Relaxed structures from a DFT study of interstitial O near the interface of SiO2 on Si(001)

They can include metastable forms and reference structures, such as a clean host or a free molecule. Learned potentials proposed many of the starting structures, and made any amorphous part.

A periodic cell (H6O87Si166), relaxed in r2SCAN:
259
Lattice="12.1738 0 0 0 12.1738 0 -0.3008 0.1299 29.8115" pbc="T T T"
O 6.011 6.07 0.101
Si 9.373 11.245 0.13
O 3.832 1.387 0.211
Si 2.506 8.935 0.386
Si 2.28 0.926 0.536
O 10.432 10.079 0.477
Si 4.52 5.554 0.633
Si 11.765 7.675 0.625
Si 7.13 10.561 0.642
Si 5.305 1.919 0.715
Si 11.929 3.903 0.732
Si 7.49 6.618 0.694
Si 9.582 3.28 0.899
O 9.903 0.296 1.026
Si 2.348 10.973 1.662
Si 3.545 7.333 1.825
Si 6.13 0.075 1.934
Si 7.222 8.587 1.949
Si 10.933 9.423 1.921
Si 1.133 2.428 1.952
Si 8.435 4.958 2.045
Si 12.125 5.865 1.98
Si 4.835 3.738 2.074
Si 9.68 1.391 2.228
Si 4.187 11.551 3.147
Si 0.54 10.409 3.156
Si 2.933 3.137 3.319
Si 1.786 6.635 3.26
Si 5.343 8.002 3.252
Si 9.066 9.085 3.336
Si 7.823 0.682 3.441
Si 6.658 4.279 3.416
Si 10.271 5.551 3.39
Si 11.601 1.777 3.455
Si 1.141 8.543 4.545
Si 3.558 1.212 4.562
Si 4.761 9.796 4.637
Si 10.895 3.674 4.697
Si 2.379 4.913 4.727
Si 6.008 6.171 4.653
Si 8.457 10.952 4.674
Si -0.032 12.098 4.721
Si 7.217 2.475 4.792
Si 9.668 7.335 4.768
Si 1.794 0.597 6.019
Si 5.343 1.823 6.021
Si 4.215 5.519 6.048
Si 11.538 7.965 6.026
Si 2.94 9.145 5.984
Si 6.606 10.359 6.017
Si 10.275 11.547 6.049
Si 9.079 3.066 6.078
Si 0.536 4.3 6.051
Si 7.815 6.728 6.069
Si 9.675 1.22 7.397
Si 1.155 2.443 7.365
Si 4.789 3.661 7.385
Si 8.442 4.891 7.419
Si -0.064 6.126 7.398
Si 3.573 7.338 7.391
Si 7.213 8.551 7.42
Si 10.89 9.749 7.425
Si 2.367 10.957 7.392
Si 5.991 12.185 7.383
Si 7.824 0.633 8.736
Si 11.504 1.844 8.735
Si 2.969 3.057 8.739
Si 6.613 4.255 8.762
Si 10.279 5.51 8.757
Si 1.758 6.703 8.764
Si 5.393 7.928 8.778
Si 9.052 9.14 8.78
Si 0.538 10.388 8.77
Si 4.181 11.563 8.761
Si -0.071 0.054 10.124
Si 3.561 1.235 10.11
Si 7.229 2.445 10.131
Si 10.902 3.668 10.103
Si 2.373 4.861 10.12
Si 5.994 6.074 10.132
Si 9.644 7.296 10.142
Si 1.127 8.534 10.099
Si 4.792 9.755 10.132
Si 8.441 10.999 10.103
Si 1.742 0.655 11.504
Si 5.381 1.841 11.473
Si 9.075 3.072 11.469
Si 0.571 4.209 11.48
Si 4.175 5.469 11.515
Si 7.815 6.672 11.509
Si 11.486 7.911 11.468
Si 2.944 9.135 11.452
Si 6.624 10.391 11.47
Si 10.26 11.636 11.46
Si -0.006 6.051 12.779
Si 3.557 7.333 12.829
Si 7.216 8.549 12.799
Si 10.837 9.775 12.754
Si 2.304 10.95 12.786
Si 5.995 12.212 12.842
Si 9.683 1.288 12.864
Si 4.776 3.632 12.888
Si 8.452 4.843 12.893
Si 1.149 2.434 12.968
Si 10.382 5.451 14.147
Si 5.378 7.999 14.147
Si 9.018 9.21 14.136
Si 0.46 10.354 14.124
Si 4.115 11.556 14.118
Si 7.822 0.715 14.181
Si 1.772 6.674 14.212
Si 11.479 1.794 14.334
Si 6.596 4.211 14.261
Si 3.009 3.022 14.357
Si 10.02 7.45 15.326
Si 6.136 6.213 15.422
Si 0.841 8.443 15.455
Si 4.636 9.756 15.537
Si 8.396 11.057 15.482
Si 3.513 1.064 15.639
Si 11.838 11.99 15.618
Si 7.151 2.388 15.747
Si 10.947 3.694 15.669
Si 2.522 4.957 15.677
O 11.469 8.013 15.942
Si 8.18 6.63 16.557
Si 6.364 10.934 16.708
Si 2.652 9.298 16.85
Si 1.652 12.244 16.819
Si 8.895 3.542 16.895
Si 5.491 1.057 16.98
Si 0.634 4.482 17.011
Si 4.459 5.645 16.976
O 8.365 5.098 17.094
Si 9.92 11.801 17.139
O 2.189 10.78 17.377
O 0.178 5.942 17.641
H 4.909 4.435 17.73
O 7.93 7.684 17.809
O 10.013 10.266 17.979
O 1.26 0.869 18.191
O 3.166 8.466 18.199
O 6.822 10.195 18.157
O 1.024 3.508 18.282
O 9.121 3.104 18.462
Si 4.253 7.333 18.644
Si 7.099 8.717 18.687
O 10.833 7.894 18.796
Si 11.498 6.416 18.925
Si 1.575 2.188 19.047
O 10.241 5.447 19.085
O 5.69 8.058 19.109
Si 4.583 1.387 19.187
O 3.191 2.267 19.248
Si 10.131 9.274 19.185
Si 9.581 4.095 19.649
O 4.279 12.066 19.8
O 8.404 8.996 19.879
O 3.728 6.681 20.062
O 5.615 2.144 20.199
O 0.336 6.377 20.173
H 10.727 9.818 20.4
O 0.789 2.014 20.465
O 10.714 3.381 20.512
O 8.337 4.561 20.54
H 2.114 10.989 20.59
O 6.046 5.716 20.848
H 2.38 7.976 21.032
Si 3.444 11.395 21.035
O 8.007 1.56 21.131
O 10.601 0.869 21.202
Si 11.544 2.208 21.204
O 8.64 11.236 21.178
Si 4.625 6.283 21.365
Si 8.23 9.719 21.447
Si 6.515 2.04 21.533
Si 7.209 4.899 21.608
O 4.225 10.1 21.626
Si 9.099 0.523 21.702
Si 0.527 6.952 21.662
O 1.711 8.046 21.721
O 6.711 9.467 21.822
O 11.319 7.674 22.089
O 3.325 0.311 22.231
O 6.626 3.511 22.208
O 3.91 5.137 22.244
O 4.864 7.621 22.224
Si 5.234 9.167 22.447
O 9.215 9.068 22.509
O 5.846 1.025 22.619
O 0.781 5.688 22.635
O 11.781 2.686 22.735
O 7.736 5.842 22.82
Si 4.33 1.088 23.223
O 3.889 2.635 23.222
O 9.965 4.61 23.2
O 9.006 0.564 23.314
Si 10.399 8.257 23.263
Si 3.844 4.197 23.565
Si 10.993 3.545 23.858
Si 8.943 5.664 23.885
O 5.231 9.452 24.047
O 9.704 7.072 24.117
Si 1.073 5.319 24.176
O 11.283 9.186 24.246
O 2.432 4.478 24.284
O 11.299 0.273 24.471
Si 9.851 0.97 24.625
O 5.026 4.566 24.615
O 4.27 0.402 24.696
O -0.112 4.368 24.747
O 10.089 2.56 24.76
O 1.158 6.687 25.014
O 1.707 12.027 24.955
O 4.846 7.11 25.079
O 8.416 5.104 25.291
Si 5.52 8.547 25.377
O 7.135 8.492 25.606
Si 0.236 12.199 25.608
Si 3.092 0.116 25.771
Si 4.949 5.668 25.803
O 9.083 0.473 25.929
Si 11.208 9.415 25.864
O 9.622 9.454 26.142
O -0.218 10.791 26.309
Si 1.153 7.395 26.468
O 2.309 8.527 26.464
O 0.334 1.363 26.556
O -0.267 8.168 26.637
O 2.933 1.429 26.713
O 3.673 5.316 26.71
O 6.279 5.765 26.702
Si 8.104 9.28 26.65
Si 7.743 5.088 26.756
O 4.858 9.07 26.763
O 7.47 10.763 26.812
O 3.272 11.034 26.765
O 7.439 3.572 27.204
Si 3.358 9.49 27.229
Si 8.282 12.108 27.204
Si 1.584 1.962 27.451
O 1.782 3.582 27.593
O 1.403 6.233 27.584
O 7.266 1.046 27.761
Si 2.508 5.039 27.789
O 8.719 5.896 27.766
O 8.182 8.491 28.053
Si 7.288 2.524 28.418
O 9.326 11.733 28.376
Si 8.757 7.163 28.813
O 3.081 9.33 28.819
O 1.297 1.238 28.872
H -0.147 4.267 29.133
O 3.214 5.173 29.239
H 6.051 10.475 29.204
O 5.902 2.618 29.26
O 8.579 2.793 29.345
O 10.3 7.423 29.308
O 0.705 8.45 29.796

A periodic cell (H6O87Si166), relaxed in r2SCAN:
259
Lattice="12.1738 0 0 0 12.1738 0 -0.3008 0.1299 29.8115" pbc="T T T"
O 0.972 8.324 0.005
O 5.98 6.063 0.105
Si 9.366 11.247 0.107
O 3.816 1.384 0.216
Si 2.467 8.949 0.401
Si 2.265 0.921 0.539
O 10.423 10.085 0.476
Si 4.49 5.546 0.637
Si 11.732 7.673 0.631
Si 7.121 10.562 0.625
Si 5.296 1.918 0.698
Si 11.913 3.905 0.732
Si 7.469 6.611 0.668
Si 9.565 3.279 0.892
O 9.884 0.296 1.019
Si 2.327 10.979 1.683
Si 3.525 7.337 1.822
Si 6.12 0.075 1.923
Si 7.209 8.584 1.929
Si 10.912 9.428 1.921
Si 1.12 2.43 1.95
Si 8.419 4.961 2.035
Si 12.107 5.864 1.983
Si 4.826 3.732 2.072
Si 9.666 1.39 2.22
Si 4.179 11.558 3.147
Si 5.331 8.007 3.24
Si 0.518 10.413 3.164
Si 2.923 3.136 3.317
Si 1.771 6.636 3.258
Si 9.043 9.09 3.329
Si 7.807 0.686 3.435
Si 6.648 4.282 3.411
Si 10.253 5.55 3.387
Si 11.586 1.778 3.451
Si 1.128 8.544 4.543
Si 3.549 1.216 4.566
Si 5.995 6.176 4.644
Si 4.757 9.802 4.63
Si 10.88 3.674 4.695
Si 2.367 4.913 4.724
Si 8.445 10.958 4.67
Si -0.046 12.105 4.725
Si 7.206 2.479 4.79
Si 9.655 7.34 4.759
Si 1.782 0.603 6.021
Si 5.333 1.834 6.025
Si 4.204 5.525 6.041
Si 11.523 7.967 6.02
Si 2.934 9.152 5.972
Si 6.599 10.368 6.015
Si 10.261 11.554 6.05
Si 9.067 3.069 6.079
Si 0.523 4.3 6.05
Si 7.803 6.734 6.061
Si 9.667 1.226 7.402
Si 1.143 2.447 7.374
Si 4.776 3.676 7.39
Si 8.432 4.9 7.414
Si 12.098 6.13 7.393
Si 3.569 7.351 7.379
Si 7.208 8.558 7.413
Si 10.878 9.752 7.42
Si 2.358 10.957 7.384
Si 5.99 12.197 7.384
Si 7.822 0.643 8.747
Si 11.49 1.853 8.748
Si 2.954 3.074 8.747
Si 1.751 6.725 8.745
Si 4.175 11.565 8.746
Si 6.606 4.268 8.762
Si 10.268 5.517 8.756
Si 5.392 7.93 8.77
Si 9.044 9.142 8.78
Si 0.527 10.391 8.761
Si -0.084 0.048 10.122
Si 3.567 1.234 10.092
Si 7.235 2.466 10.134
Si 10.892 3.685 10.113
Si 2.365 4.901 10.112
Si 6.003 6.091 10.138
Si 9.633 7.299 10.145
Si 1.11 8.541 10.094
Si 4.792 9.759 10.116
Si 8.432 10.996 10.106
Si 2.938 9.136 11.431
Si 1.739 0.67 11.475
Si 5.391 1.829 11.456
Si 9.068 3.109 11.495
Si 0.557 4.285 11.476
Si 4.179 5.474 11.504
Si 7.822 6.676 11.538
Si 11.47 7.923 11.476
Si 6.614 10.379 11.472
Si 10.248 11.626 11.468
Si 9.672 1.292 12.843
Si -0.054 6.099 12.836
Si 3.566 7.349 12.814
Si 7.204 8.549 12.822
Si 10.79 9.755 12.781
Si 2.33 10.962 12.753
Si 6.005 12.201 12.834
Si 1.199 2.499 12.886
Si 4.798 3.624 12.851
Si 8.47 4.876 12.962
Si 0.459 10.348 14.077
Si 4.126 11.553 14.123
Si 7.84 0.677 14.188
Si 11.512 1.926 14.193
Si 1.775 6.654 14.219
Si 5.368 7.975 14.174
Si 8.988 9.185 14.208
Si 3.042 3.039 14.315
Si 6.584 4.183 14.267
Si 10.367 5.537 14.299
Si 5.958 6.118 15.438
Si 1.176 8.56 15.396
Si -0.094 12.191 15.398
Si 4.734 9.788 15.537
Si 8.38 11.037 15.548
Si 3.591 1.109 15.617
Si 9.755 7.449 15.585
Si 7.143 2.335 15.728
Si 10.965 3.691 15.674
Si 2.537 4.927 15.663
Si 7.885 6.465 16.682
Si 1.769 0.145 16.792
Si 10.356 11.465 16.772
Si 8.914 3.428 16.869
Si 2.791 9.378 16.888
Si 6.382 10.942 16.854
Si 5.513 1.06 17.009
Si 0.675 4.432 16.982
O 8.297 4.927 17.002
Si 4.352 5.643 17.066
O 11.085 10.049 17.239
O 2.281 10.856 17.338
O 0.314 5.917 17.575
Si 10.252 8.688 17.584
H 4.823 4.395 17.741
H 10.108 0.193 17.928
O 1.246 0.89 18.138
O 7.549 7.189 18.066
O 8.827 9.215 18.059
O 3.093 8.463 18.199
O 1.049 3.493 18.271
O 6.658 10.216 18.266
O 9.197 3.017 18.43
Si 4.271 7.418 18.7
O 11.117 7.871 18.678
Si 7.275 8.709 18.743
O 10.332 5.375 18.9
Si 11.611 6.352 18.87
O 5.619 8.195 19
Si 1.582 2.175 19.05
Si 4.59 1.373 19.216
O 3.194 2.245 19.237
Si 9.639 4.086 19.579
O 4.281 12.054 19.801
O 3.761 6.781 20.141
O 5.625 2.145 20.194
O 0.338 6.239 20.186
O 7.794 8.745 20.302
O 0.785 1.985 20.445
O 8.386 4.602 20.424
O 10.745 3.391 20.492
H 2.13 10.987 20.61
O 6.074 5.718 20.81
H 2.416 7.833 21.028
O 10.594 0.853 21.139
O 8.002 1.459 21.073
O 8.724 11.125 21.12
Si 3.456 11.398 21.063
Si 11.533 2.183 21.186
Si 4.732 6.395 21.402
Si 6.558 2.026 21.514
Si 7.272 4.918 21.527
Si 9.108 0.419 21.642
Si 0.517 6.907 21.648
Si 8.119 9.681 21.558
O 1.708 7.992 21.666
O 4.232 10.132 21.701
O 6.736 3.511 22.134
O 11.322 7.646 22.064
O 3.329 0.373 22.205
O 5.098 7.723 22.234
O 4.002 5.281 22.326
O 6.745 9.867 22.39
O 5.856 1.071 22.63
O 0.776 5.66 22.647
O 9.208 9.056 22.568
Si 5.259 9.289 22.608
O 11.78 2.638 22.718
O 7.799 5.833 22.758
Si 4.331 1.151 23.2
O 3.909 2.705 23.152
O 9.987 4.568 23.2
Si 10.401 8.235 23.239
O 9.023 0.523 23.26
Si 3.885 4.253 23.57
Si 11.008 3.499 23.852
Si 8.969 5.644 23.858
O 9.753 7.028 24.119
Si 1.078 5.298 24.181
O 11.313 9.133 24.244
O 4.97 9.444 24.21
O 2.468 4.508 24.295
O 11.291 0.223 24.464
Si 9.842 0.924 24.583
O 4.239 0.471 24.677
O 10.097 2.511 24.746
O -0.079 4.302 24.742
O 5.053 4.521 24.669
O 1.131 6.659 25.036
O 1.693 11.993 24.962
O 4.794 7.056 25.144
O 8.394 5.096 25.259
Si 5.43 8.51 25.454
O 7.059 8.486 25.604
Si 0.217 12.152 25.609
Si 11.187 9.372 25.847
Si 3.086 12.279 25.753
O 9.054 0.442 25.889
Si 4.949 5.619 25.854
O 9.591 9.421 26.101
O -0.242 10.749 26.314
Si 1.121 7.372 26.482
O 2.264 8.52 26.5
O 0.309 1.315 26.566
Si 8.073 9.257 26.613
O 2.907 1.392 26.733
Si 7.753 5.066 26.733
O 6.286 5.741 26.744
O 11.869 8.133 26.66
O 3.315 11.006 26.721
O 3.686 5.236 26.771
O 7.455 10.743 26.819
O 4.823 8.974 26.89
O 7.46 3.546 27.183
Si 3.326 9.481 27.25
Si 8.275 12.089 27.177
Si 1.554 1.925 27.453
O 1.747 3.546 27.617
O 1.395 6.206 27.596
O 7.264 1.026 27.759
Si 2.482 4.999 27.809
O 8.736 5.865 27.753
O 8.17 8.464 28.02
Si 7.284 2.509 28.399
O 9.325 11.731 28.357
Si 8.741 7.143 28.782
O 3.016 9.39 28.842
O 1.27 1.209 28.885
H -0.157 4.273 29.135
O 5.893 2.609 29.242
H 6.029 10.476 29.197
O 8.56 2.785 29.349
O 3.162 5.144 29.278
O 10.269 7.413 29.323

A periodic cell (H6O87Si166, charge +2), relaxed in HSE06:
259
Lattice="12.1738 0 0 0 12.1738 0 -0.3008 0.1299 29.8115" pbc="T T T"
O 1.006 8.325 0.02
O 6.015 6.083 0.133
Si 9.381 11.258 0.155
O 3.837 1.378 0.256
Si 2.506 8.942 0.402
O 10.439 10.099 0.512
Si 2.284 0.929 0.564
Si 4.524 5.564 0.642
Si 11.764 7.683 0.646
Si 5.311 1.918 0.733
Si 7.495 6.627 0.712
Si 7.14 10.568 0.668
Si 11.925 3.908 0.768
Si 9.581 3.291 0.93
O 9.896 0.311 1.052
Si 2.349 10.977 1.683
Si 3.546 7.339 1.838
Si 10.936 9.429 1.942
Si 6.132 0.077 1.957
Si 1.132 2.432 1.976
Si 12.124 5.874 2.004
Si 7.226 8.594 1.968
Si 4.836 3.745 2.081
Si 8.436 4.971 2.07
Si 9.677 1.401 2.251
Si 0.544 10.412 3.173
Si 4.188 11.555 3.16
Si 2.936 3.146 3.329
Si 1.79 6.642 3.272
Si 5.343 8.008 3.261
Si 6.656 4.286 3.426
Si 10.272 5.561 3.408
Si 9.066 9.089 3.353
Si 7.821 0.687 3.461
Si 11.601 1.782 3.471
Si 3.559 1.219 4.565
Si 1.144 8.547 4.554
Si 4.761 9.8 4.645
Si 10.894 3.68 4.704
Si 2.381 4.919 4.735
Si 6.006 6.178 4.657
Si 8.456 10.955 4.685
Si -0.033 12.101 4.732
Si 7.214 2.483 4.801
Si 9.668 7.342 4.783
Si 1.795 0.605 6.019
Si 5.34 1.831 6.024
Si 11.541 7.97 6.03
Si 2.941 9.149 5.988
Si 6.604 10.364 6.021
Si 9.077 3.074 6.08
Si 0.536 4.307 6.053
Si 4.216 5.526 6.05
Si 7.811 6.733 6.073
Si 10.273 11.552 6.053
Si 9.672 1.227 7.392
Si 1.156 2.45 7.36
Si 4.789 3.67 7.384
Si 8.438 4.897 7.418
Si -0.065 6.131 7.397
Si 3.572 7.343 7.391
Si 7.208 8.555 7.419
Si 10.888 9.754 7.424
Si 2.367 10.963 7.386
Si 5.987 12.192 7.379
Si 7.819 0.643 8.726
Si 11.501 1.854 8.721
Si 2.968 3.066 8.73
Si 10.277 5.514 8.749
Si 6.611 4.265 8.76
Si 1.758 6.706 8.758
Si 5.39 7.932 8.776
Si 9.049 9.142 8.771
Si 0.538 10.393 8.758
Si 4.178 11.571 8.753
Si -0.069 0.063 10.101
Si 3.56 1.243 10.095
Si 7.224 2.451 10.121
Si 10.901 3.673 10.089
Si 2.374 4.865 10.111
Si 5.986 6.082 10.131
Si 9.638 7.299 10.13
Si 1.126 8.54 10.082
Si 4.786 9.763 10.12
Si 8.433 11.004 10.082
Si 9.069 3.088 11.449
Si 11.487 7.903 11.442
Si 2.941 9.131 11.437
Si 10.256 11.646 11.42
Si 1.737 0.668 11.48
Si 5.373 1.857 11.46
Si 0.568 4.214 11.461
Si 4.168 5.473 11.511
Si 7.817 6.672 11.501
Si 6.618 10.407 11.451
Si 10.839 9.788 12.702
Si 2.326 10.969 12.748
Si 9.679 1.289 12.822
Si -0.002 6.054 12.759
Si 3.546 7.336 12.821
Si 7.178 8.554 12.772
Si 5.981 12.223 12.82
Si 1.157 2.442 12.946
Si 4.765 3.635 12.882
Si 8.444 4.845 12.887
Si 7.811 0.773 14.14
Si 10.389 5.443 14.117
Si 5.366 7.988 14.143
Si 9.042 9.16 14.07
Si 0.493 10.287 14.052
Si 4.115 11.561 14.111
Si 6.586 4.215 14.249
Si 1.766 6.659 14.203
Si 11.45 1.841 14.285
Si 2.996 3.032 14.352
Si 10.022 7.426 15.309
Si 6.124 6.206 15.421
Si 8.154 11.004 15.365
Si 0.839 8.422 15.45
Si 4.588 9.74 15.514
Si 12.006 12.028 15.502
Si 3.521 1.072 15.623
Si 7.13 2.399 15.746
Si 10.947 3.714 15.663
Si 2.517 4.956 15.678
O 11.441 8.072 15.933
Si 8.166 6.638 16.538
Si 10.097 11.095 16.55
Si 6.236 10.927 16.755
Si 8.889 3.567 16.876
Si 2.637 9.276 16.852
Si 1.725 12.236 16.86
Si 5.465 1.073 16.996
Si 0.635 4.486 17.016
Si 4.454 5.622 16.97
O 8.358 5.111 17.084
O 2.183 10.756 17.395
O 0.161 5.94 17.638
H 4.908 4.4 17.697
O 7.954 7.735 17.764
O 10.067 10.252 17.94
O 6.818 10.202 18.15
O 1.23 0.875 18.173
O 3.168 8.425 18.165
O 1.017 3.497 18.269
O 9.144 3.083 18.421
Si 4.253 7.302 18.638
Si 7.094 8.716 18.671
O 10.805 7.881 18.776
Si 11.483 6.398 18.932
Si 1.562 2.188 19.053
O 10.227 5.429 19.068
O 5.696 8.04 19.056
Si 4.562 1.367 19.223
O 3.177 2.252 19.229
Si 10.107 9.238 19.2
Si 9.576 4.073 19.636
O 8.424 9.027 19.84
O 4.236 12.049 19.802
O 3.747 6.668 20.056
O 5.613 2.107 20.206
O 0.307 6.38 20.175
H 10.739 9.878 20.342
O 0.772 1.997 20.453
O 10.713 3.356 20.478
O 8.319 4.527 20.502
H 2.102 10.973 20.645
O 6.063 5.719 20.839
H 2.402 7.941 21.021
O 7.995 1.535 21.143
Si 3.435 11.386 21.076
O 10.586 0.864 21.186
Si 11.533 2.198 21.209
O 8.647 11.233 21.183
Si 4.641 6.271 21.368
Si 8.227 9.726 21.461
Si 6.508 2.024 21.552
Si 7.216 4.886 21.598
O 1.691 8.088 21.649
O 4.243 10.104 21.642
Si 9.098 0.52 21.731
Si 0.524 6.979 21.659
O 6.709 9.442 21.78
O 11.323 7.71 22.076
O 3.334 0.317 22.248
O 6.624 3.503 22.188
O 3.929 5.122 22.23
O 4.861 7.619 22.211
O 9.22 9.056 22.484
Si 5.241 9.155 22.458
O 5.841 1.024 22.64
O 0.799 5.73 22.631
O 11.767 2.685 22.724
O 7.755 5.818 22.8
O 3.896 2.639 23.229
O 9.966 4.6 23.202
O 9.027 0.563 23.332
Si 4.328 1.093 23.255
Si 10.401 8.257 23.268
Si 3.851 4.201 23.568
Si 10.998 3.545 23.863
Si 8.946 5.652 23.888
O 5.267 9.435 24.047
O 9.702 7.064 24.092
Si 1.083 5.338 24.171
O 2.435 4.492 24.262
O 11.265 9.188 24.252
O 11.312 0.284 24.496
O 5.028 4.58 24.61
O 4.265 0.411 24.721
Si 9.865 0.973 24.654
O -0.099 4.376 24.722
O 10.101 2.562 24.767
O 1.169 6.694 25.018
O 1.712 12.033 24.98
O 4.857 7.113 25.1
O 8.419 5.111 25.296
Si 5.53 8.549 25.401
O 7.139 8.507 25.639
Si 0.244 12.199 25.636
Si 3.091 0.122 25.803
Si 4.953 5.667 25.813
O 9.089 0.48 25.947
Si 11.207 9.412 25.876
O 9.626 9.447 26.159
O -0.218 10.786 26.314
Si 1.161 7.396 26.475
O 2.311 8.529 26.483
O 0.342 1.353 26.592
O -0.26 8.164 26.631
O 2.935 1.43 26.743
O 3.68 5.297 26.712
O 6.284 5.755 26.704
Si 8.112 9.29 26.68
Si 7.751 5.092 26.767
O 4.851 9.083 26.769
O 7.488 10.775 26.839
O 3.269 11.037 26.786
O 7.454 3.582 27.228
Si 3.355 9.495 27.247
Si 8.295 12.12 27.23
Si 1.588 1.964 27.481
O 1.787 3.583 27.619
O 1.415 6.229 27.581
O 7.285 1.062 27.782
Si 2.518 5.038 27.798
O 8.719 5.912 27.771
O 8.191 8.501 28.079
Si 7.297 2.536 28.441
O 9.333 11.746 28.404
Si 8.762 7.169 28.826
O 3.076 9.337 28.836
O 1.304 1.25 28.904
H -0.149 4.269 29.169
O 3.226 5.193 29.244
H 6.056 10.481 29.236
O 5.91 2.61 29.283
O 10.297 7.425 29.338
O 8.574 2.82 29.378
